[r²SCAN+rVV10] a single Co adatom on Cu(110) under 1.5% of biaxial compression: distance to the nearest Cu atom (at its lowest site) = 2.35 Å, height above the clean surface's outermost atom (at its lowest site) = 1.12 Å, Bader charge (at its lowest site) = 0.16 e, magnitude of its Hirshfeld spin moment (at its lowest site) = 2.06 μB